Simulation summary

[r2SCAN] CsLi2BiBr6 (cesium lithium bismuth bromide) in R-3: lowest optical phonon frequency at Γ (imaginary shown as negative) = 30.48 cm⁻¹, ⟨ε_∞⟩ = 3.030, direction-averaged n(0) = 1.741, linear birefringence (e-ray index minus o-ray index) = -0.189
[r²SCAN+D3(BJ)] GaAl3N4 in R3m, on the lattice of InAl3N4: lowest optical phonon frequency at Γ (imaginary shown as negative) = 131.4 cm⁻¹, ⟨ε_∞⟩ = 4.708, direction-averaged n(0) = 2.170, linear birefringence (e-ray index minus o-ray index) = 0.011
[PBEsol] PbSnSr3Li4N6 in Cm: lowest optical phonon frequency at Γ (imaginary shown as negative) = -39.64 cm⁻¹
[HSE06] CaF2-type Al2Pt, uniaxially strained by -2.4% along [001]: lowest optical phonon frequency at Γ (imaginary shown as negative) = 238.3 cm⁻¹
[PBEsol] TiZrGe (titanium zirconium germanide) in Pmm2: lowest optical phonon frequency at Γ (imaginary shown as negative) = 107.9 cm⁻¹, dimensionless electron–phonon coupling λ_el-ph = 0.486, electronic mean free path ℓ at 300 K = 3.901 nm
[PBEsol] Li3NbO4 (lithium niobium oxide) in I4/mmm, +0.75% (110) biaxial strain: lowest optical phonon frequency at Γ (imaginary shown as negative) = -152.2 cm⁻¹
[LDA] ScAgZnAl in F-43m: lowest optical phonon frequency at Γ (imaginary shown as negative) = 123.8 cm⁻¹
[PBEsol] KInS (potassium indium sulfide) in Pnma: lowest optical phonon frequency at Γ (imaginary shown as negative) = -112.8 cm⁻¹